Simulation summary

compound & space group & case & theory & remark & result \\
\hline
Y2Sc3In3N8 & Cmm2 & neutral Sc vacancy (site 1 of 2), 32-atom cell & r2SCAN & - & mean outward shift of the defect site's first shell of neighbours 0.225 Å; largest shift of a host atom 0.254 Å \\
MgRh$_2$Si & Fm$\bar{3}$m & point defect $\mathrm{Si_{Mg}}^{×}$, 32 atoms per supercell & SCAN & - & density of states within about 0.4 eV of the Fermi level 0.487 states/eV per atom \\
In$_2$Al$_3$PSb$_4$ & Imm2 & point defect $\mathrm{Vac_{Al}}^{×}$ (site 2 of 3), 50 atoms per supercell & r2SCAN & doubtful: the moment doesn't fit the electron count, so bands are partly filled on this k-mesh & net spin moment of the cell 1.25 μB; largest spin moment on one atom 0.194 μB \\
KCNS & Pbcm & (010) surface, 6.6 Å film & PBEsol & - & ionization energy 6.2 eV \\